DFT results

Within GGA-PBEsol, trimanganese silicide (space group P6₃/mmc, hexagonal) (remark: not the ground state) is found to have a compression modulus of 196 GPa.

Ba₅Cd (space group C2/m, monoclinic) was studied in PET-OMat-S (machine-learned potential), where its compression modulus equals 10 GPa.

Within HSE06 hybrid DFT, AlIn₂Sb₃ (space group Imm2, orthorhombic) (-2% uniaxial strain parallel to [100]) is found to have a near-Fermi-level density of states (DOS, window half-width ≈ 0.4 eV) of 0.293 states/eV per atom.

In₂Al₂AsSb₃ (space group Fmm2, orthorhombic) was studied in BLYP, where its ΔE_f equals -0.4 eV atom⁻¹.